DFT results

HSE06 gives RbGeBr$_3$ (Cc) a theoretical band gap of 2.0 eV. As measured, RbGeBr3 (perovskite) has a band gap of 2.74 eV.

r2SCAN+D4 gives BOCl (Pca2$_1$) a theoretical band gap of 6.7 eV.

r2SCAN+U gives KY$_2$MnO$_5$ (Immm) a theoretical band gap of 0.9 eV.

r2SCAN predicts that RbVO$_2$(OH)$_2$ (Fdd2) has a theoretical band gap of 4.1 eV.

r2SCAN gives Ti$_2$CN (R$\bar{3}$m) a theoretical band gap of 0.0 eV.

r2SCAN predicts that BaNiGe2 (Cmcm) has a theoretical band gap of 0.0 eV.

HSE06 predicts that Ba$_2$CdO$_2$Br$_2$ (C2/m) has a theoretical band gap of 4.8 eV.

r2SCAN+rVV10 predicts that PbZrSi$_2$O$_8$ (C2/m) has a theoretical band gap of 2.1 eV.